Calculated properties

formula & space group & method & Fermi velocity [10⁵ m/s] \\
\hline
B2 ScCd & Pm-3m & r2SCAN & 4.51 \\